DFT results

Within MACE-MPA-0 (machine-learned potential), tetragonal ZnHg₃S₄ in I4̄2m is found to have a cell volume per atom of 25 Å³ per atom.
Within r2SCAN, stannite Cu₂ZnSiSe₄ is found to have a cell volume per atom of 21 Å³ per atom.
rhombohedral Hg₅Se₂Te₃ in R3m was studied in GAM, where its cell volume per atom equals 37 Å³ per atom.
Within PBEsol, rhombohedral MgZrO₃ in R3c is found to have a cell volume per atom of 11 Å³ per atom.
zinc-blende SiGe was studied in HSE06, where its cell volume per atom equals 21 Å³ per atom.
InScCu2O2Te2 in P4mm was studied in r2SCAN, where its cell volume per atom equals 18 Å³ per atom.
Within PBEsol, rhombohedral NiCoO₂ in R3̄m (under biaxial strain of +2.4% in the (0001) plane) is found to have a cell volume per atom of 10 Å³ per atom.
tetragonal Cu₂AgZn in P4/mmm was studied in PBEsol, where its cell volume per atom equals 13 Å³ per atom.
Be2Hg4TeSe5 in Cm was studied in HSE06, where its cell volume per atom equals 25 Å³ per atom.
monoclinic Ba₂MgIn₃ in Cm was studied in r²SCAN+D3(BJ)-ATM, where its cell volume per atom equals 33 Å³ per atom.
tetragonal HfRuNiSi₂ in I4̄m2 was studied in LDA, where its cell volume per atom equals 14 Å³ per atom.
cubic Na₃SH in Pm3̄m was studied in PBEsol, where its cell volume per atom equals 17 Å³ per atom.
Within rVV10, rhombohedral KAg₂YCl₆ in R3̄ is found to have a cell volume per atom of 29 Å³ per atom.
Within MACE-MPA-0 (machine-learned potential), monoclinic Zn₂TeSe in Cm (under biaxial strain of +0.8% in the (001) plane) is found to have a cell volume per atom of 31 Å³ per atom.
trirutile-type MgBi₂O₆ (under uniaxial strain of +1% in the [001] direction) was studied in r2SCAN, where its cell volume per atom equals 13 Å³ per atom.
orthorhombic Ba₂GeO₄ in Fddd was studied in AM05, where its cell volume per atom equals 19 Å³ per atom.
monoclinic Sc₂CuAl₃ in Cm was studied in r2SCAN, where its cell volume per atom equals 18 Å³ per atom.
Within HISS+SOC, monoclinic HfMoTi₂Si₄ in Pm is found to have a cell volume per atom of 15 Å³ per atom.
ZrVB4 in P6/mmm (1 + 1 superlattice) was studied in PET-MAD-S 1.6 (machine-learned potential), where its cell volume per atom equals 9 Å³ per atom.
Within GAM, chalcopyrite CdGeAs₂ (under uniaxial strain of +1.5% in the [110] direction) is found to have a cell volume per atom of 28 Å³ per atom.
hexagonal MoN₂ in P6₃/mmc (under 15 GPa) was studied in PBEsol, where its cell volume per atom equals 9 Å³ per atom.
rhombohedral GeSi₃ in R3m was studied in BLYP, where its cell volume per atom equals 22 Å³ per atom.
Within SCAN+rVV10, MoAs in P-6m2 is found to have a cell volume per atom of 16 Å³ per atom.
Cu2HgPbSSe3 in Cm was studied in HSE06, where its cell volume per atom equals 25 Å³ per atom.